Simulation summary

Task: estimate the PBEsol ΔSCF on r²SCAN+rVV10 geometries result for a C atom (in C9H16HfN2; bonded to H, 2 C and Hf; one of 5 alike) of the adsorbed product of the step O-Hf(C5H5)(NMe2)2* + H → O-Hf(C5H5)(NMe2)(NMeCH2)* + H2 (earlier: HfCp(NMe2)3 binds at O-H and loses NMe2 as HNMe2) on OH-terminated α-cristobalite SiO2(101) bearing 4.9 single Si–OH groups per square nanometer (adsorbed at an areal density of 0.61/nm²) (remark: its lab check passed, but had no case like this; the product may have lower forms).
Answer: carbon 1s ionisation energy referred to the adsorbate-free surface's vacuum level after calibration against a single measured line 290.14 eV